Calculated properties

We ran RPBE//rev-vdW-DF2 on the reaction Ir(EtCp)(chd)* + O* → Ir(cyclo[CH2CHCHCHCHCH])(EtCp)* + OH* on Ir(111) precovered with 5.0 O per nm² (1.61 nm² cell, chd: 1,3-cyclohexadiene) (remark: the clean surface's cell may differ in width) and found that its change in transition-state energy from the clean surface, with both energies relative to the gas is 0.19 eV.
When SiH2SiH2(ad) → 2 SiH2(ad) on Si-terminated Mo3Si(110), precovered with 5.9 O per nm² (surface cell area 1.35 nm²) is calculated with optB88-vdW//rev-vdW-DF2 (remark: the same calculation in rev-vdW-DF2 missed its lab check on clean surfaces' barriers; the saddle has no imaginary mode on a rigid slab; the layer rearranges into a higher form than its reference, and a lower one may exist), the change in transition-state energy from the clean surface, with both energies relative to the gas is -0.02 eV.
We ran r2SCAN+rVV10//rev-vdW-DF2 on the reaction Ru(dmbd)(CO)3* → Ru(dmbd)(CO)2* + CO* on Ru(0001) precovered with 3.8 CO per nm² (1.59 nm² cell, dmbd: 2,3-dimethylbutadiene) (remark: the same calculation in rev-vdW-DF2 missed its lab check on clean surfaces' barriers; the clean surface's value is doubtful) and found that its change in transition-state energy from the clean surface, with both energies relative to the gas is 0.05 eV.
When the reaction (CH3)3CNH2* → CH3C(CH2)(CH3)NH2* + H* on Rh(111) precovered with 2.5 Me-amd per nm² (1.57 nm² cell, Me-amd: N,N'-dimethylacetamidinate) is calculated with r2SCAN+rVV10//rev-vdW-DF2 (remark: the same calculation in rev-vdW-DF2 missed its lab check on clean surfaces' barriers; the slab's lower magnetic state isn't used; the clean surface's cell may differ in width), the change in transition-state energy from the clean surface, with both energies relative to the gas is 0.40 eV.